First-principles data

2H-AlN, substitutional Y impurity at the Al site next to the N self-interstitial (Y_{Al}–N_{i}), charge +3, C1 symmetry, atom: the defect's N, with 2 N, 1 Al and 1 Y as neighbours; r2SCAN (remark: the structure may be metastable in r2SCAN); on-site force constant along the stiffest axis (all other atoms fixed) 71.0 eV/Å²; self-force constant along the middle principal axis with the rest of the lattice frozen 31.4 eV/Å²; on-site force constant along the softest direction (all other atoms fixed) 15.8 eV/Å²